DFT results

At the HSE level, interstitial H near the interface of SiO2 on the polar faces of 4H-SiC (0.6 Å into the amorphous SiO2 from interface 1, the Si face, (0001), of 4H-SiC against SiO2, bonded to 1 Si at charge +1, bonded to 1 Si at charge -1) (remark: one site in one model; shallow levels aren't counted) shows a q(EF = E_VBM), 4H-SiC of 1 e and a thermodynamically stable charge state with the Fermi level at the 4H-SiC CBM of -1 e.